Simulation summary

Within DFT (PBEsol), La2Ir3Ga (R-3m) is found to have a bulk modulus B0 of 160 GPa.
CrMoCo8 (P4/m) was studied in DFT (PBEsol) (remark: doubtful), where its bulk modulus B0 equals 238 GPa.
Within DFT (PBEsol), Ta2ZrTiN4 (P3m1) is found to have a bulk modulus B0 of 315 GPa.
Within PET-OMat-S (machine-learned potential), YScB4 (P6/mmm) is found to have a bulk modulus B0 of 158 GPa.
Pb3Ge5 (Pmm2) was studied in SevenNet-l3i5 (machine-learned potential), where its bulk modulus B0 equals 49 GPa.
Within HSE06 hybrid DFT, BaMgPtGe2 (I-4m2) is found to have a bulk modulus B0 of 69 GPa.
Within DFT (PBEsol), Sr2Ca2SiGeO8 (C2) is found to have a bulk modulus B0 of 93 GPa.
Zr2PdAu3Al2 (P3m1) was studied in MACE-MPA-0 (machine-learned potential), where its bulk modulus B0 equals 133 GPa.